| Formula | Space group | experiment | Theory | Remark | Formation energy from the elements [eV per atom] |
|---|---|---|---|---|---|
| PdTa2P3F3 | #8 | - | PET-MAD-S 1.6 (machine-learned potential) | doubtful: it includes the strain energy of another functional's geometry | -1.22 |
| Pb3Si5 | #8 | - | PBEsol | - | 0.29 |
| NbW2MoSe8 | #25 | - | MS2 | doubtful: it includes the strain energy of another functional's geometry | -0.67 |
| gadolinium oxide (Gd2O3) | #115 | Gd2O3 (Ia-3): formation enthalpy = -1817.1 kJ/mol, or -3.7666 eV/atom (298 K) | SevenNet-l3i5 (machine-learned potential) | - | -3.27 |
| TiPtSi2 | #31 | - | PBEsol | - | -0.68 |
| SrPb | #63 | - | SCAN | doubtful: it includes the strain energy of another functional's geometry | -0.76 |
| Y2HfTiO7 | #8 | - | PBE | - | -3.34 |
| antimony telluride (Sb2Te3) | #166 | formation enthalpy = -56.5 kJ/mol (rhombohedral, 298 K) | r2SCAN | doubtful: it includes the strain energy of another functional's geometry | -0.12 |